* P substituting for Al at the coincidence interface of IrAl(110) with Ta-terminated WC-type TaN(0001), one solute atom per 1.14 nm², matched at 9:16 surface cells, rotated by 5.9°, TaN strained by -0.4% and -4.2%: GGA-PBEsol (remark: not checked against measurements; an idealized interface, with no sites tried inside the TaN) minimum segregation energy over all sites, relative to a substitutional site in bulk IrAl (negative if bound) -1.94 eV